Simulation summary

CeK4O12Pa3 (space group Im-3m) | r²SCAN | volume-normalised absorption cross-section of a small spherical particle in water over 400–700 nm 1.4 μm²/μm³ | volume-normalised absorption cross-section of a small spherical particle in water over 700–1350 nm 2.6 μm²/μm³
GeS3Se2Y6 (space group C2/m) | r²SCAN | volume-normalised absorption cross-section of a small spherical particle in water over 400–700 nm 22 μm²/μm³ | volume-normalised absorption cross-section of a small spherical particle in water over 700–1350 nm 22 μm²/μm³
BiZn5 (space group P6/mmm) | r²SCAN | volume-normalised absorption cross-section of a small spherical particle in water over 400–700 nm 5.4 μm²/μm³ | volume-normalised absorption cross-section of a small spherical particle in water over 700–1350 nm 2.0 μm²/μm³
Zr2TiAuN (space group P4/mmm) | r²SCAN | volume-normalised absorption cross-section of a small spherical particle in water over 400–700 nm 16 μm²/μm³ | volume-normalised absorption cross-section of a small spherical particle in water over 700–1350 nm 4.5 μm²/μm³
MgPd2Sr2 (space group C2/m) | r²SCAN | volume-normalised absorption cross-section of a small spherical particle in water over 400–700 nm 31 μm²/μm³ | volume-normalised absorption cross-section of a small spherical particle in water over 700–1350 nm 7.2 μm²/μm³
YRh2Ga3 (space group Cmcm) | r²SCAN | volume-normalised absorption cross-section of a small spherical particle in water over 400–700 nm 20 μm²/μm³ | volume-normalised absorption cross-section of a small spherical particle in water over 700–1350 nm 5.3 μm²/μm³
Se4Sn3 (space group R-3m) | r²SCAN+rVV10 | volume-normalised absorption cross-section of a small spherical particle in water over 400–700 nm 7.2 μm²/μm³ | volume-normalised absorption cross-section of a small spherical particle in water over 700–1350 nm 10 μm²/μm³
GeP3Sc8Te4 (space group R-3m) | r²SCAN | volume-normalised absorption cross-section of a small spherical particle in water over 400–700 nm 13 μm²/μm³ | volume-normalised absorption cross-section of a small spherical particle in water over 700–1350 nm 6.9 μm²/μm³
CuInNiRh (space group F-43m) | r²SCAN | volume-normalised absorption cross-section of a small spherical particle in water over 400–700 nm 21 μm²/μm³ | volume-normalised absorption cross-section of a small spherical particle in water over 700–1350 nm 5.2 μm²/μm³
ErNi10Si2 (space group P4/nmm) | r²SCAN | volume-normalised absorption cross-section of a small spherical particle in water over 400–700 nm 15 μm²/μm³ | volume-normalised absorption cross-section of a small spherical particle in water over 700–1350 nm 4.5 μm²/μm³
SrYNi2Si4 (space group Amm2) | r²SCAN | volume-normalised absorption cross-section of a small spherical particle in water over 400–700 nm 17 μm²/μm³ | volume-normalised absorption cross-section of a small spherical particle in water over 700–1350 nm 9.5 μm²/μm³
MgSn2 (space group Fddd) | r²SCAN | volume-normalised absorption cross-section of a small spherical particle in water over 400–700 nm 5.3 μm²/μm³ | volume-normalised absorption cross-section of a small spherical particle in water over 700–1350 nm 1.8 μm²/μm³
MgScZr6 (space group Amm2) | r²SCAN | volume-normalised absorption cross-section of a small spherical particle in water over 400–700 nm 13 μm²/μm³ | volume-normalised absorption cross-section of a small spherical particle in water over 700–1350 nm 4.7 μm²/μm³
GeInK (space group P4/nmm) | r²SCAN | volume-normalised absorption cross-section of a small spherical particle in water over 400–700 nm 13 μm²/μm³ | volume-normalised absorption cross-section of a small spherical particle in water over 700–1350 nm 3.2 μm²/μm³
Hf3MgPd4 (space group P4/mmm) | r²SCAN | volume-normalised absorption cross-section of a small spherical particle in water over 400–700 nm 27 μm²/μm³ | volume-normalised absorption cross-section of a small spherical particle in water over 700–1350 nm 6.4 μm²/μm³
N4YZr4 (space group I4/m) | r²SCAN | volume-normalised absorption cross-section of a small spherical particle in water over 400–700 nm 27 μm²/μm³ | volume-normalised absorption cross-section of a small spherical particle in water over 700–1350 nm 5.5 μm²/μm³
Ba2Ga5Zn3 (space group Ibam) | r²SCAN | volume-normalised absorption cross-section of a small spherical particle in water over 400–700 nm 14 μm²/μm³ | volume-normalised absorption cross-section of a small spherical particle in water over 700–1350 nm 6.5 μm²/μm³
CaZn2 (space group Imma) | r²SCAN | volume-normalised absorption cross-section of a small spherical particle in water over 400–700 nm 20 μm²/μm³ | volume-normalised absorption cross-section of a small spherical particle in water over 700–1350 nm 4.9 μm²/μm³
Ga12PtTb4 (space group Im-3m) | r²SCAN | volume-normalised absorption cross-section of a small spherical particle in water over 400–700 nm 11 μm²/μm³ | volume-normalised absorption cross-section of a small spherical particle in water over 700–1350 nm 3.7 μm²/μm³
Al4La2PdPt3 (space group P-4m2) | r²SCAN | volume-normalised absorption cross-section of a small spherical particle in water over 400–700 nm 27 μm²/μm³ | volume-normalised absorption cross-section of a small spherical particle in water over 700–1350 nm 5.7 μm²/μm³
B2CeNi5 (space group Immm) | r²SCAN | volume-normalised absorption cross-section of a small spherical particle in water over 400–700 nm 13 μm²/μm³ | volume-normalised absorption cross-section of a small spherical particle in water over 700–1350 nm 3.2 μm²/μm³
AlGa10Hf4Zn (space group P4mm) | r²SCAN | volume-normalised absorption cross-section of a small spherical particle in water over 400–700 nm 8.4 μm²/μm³ | volume-normalised absorption cross-section of a small spherical particle in water over 700–1350 nm 3.8 μm²/μm³
La6C2NCl3 (space group C2/m) | r²SCAN | volume-normalised absorption cross-section of a small spherical particle in water over 400–700 nm 15 μm²/μm³ | volume-normalised absorption cross-section of a small spherical particle in water over 700–1350 nm 16 μm²/μm³
YPt3O6 (space group Cmmm) | r²SCAN | volume-normalised absorption cross-section of a small spherical particle in water over 400–700 nm 12 μm²/μm³ | volume-normalised absorption cross-section of a small spherical particle in water over 700–1350 nm 4.4 μm²/μm³